First-principles data

Within LDA, Fe₇Mo (P-6m2) (at 4 GPa) is found to have a DOS within ~0.2 eV of E_F of 1.145 states/eV per atom.